{"compound": "In3AlGaP2As3", "space_group": "Pm", "system": "-2.4% uniaxial strain along [001], other dimensions held", "method": "PBEsol", "average electron effective mass [mₑ]": 0.06}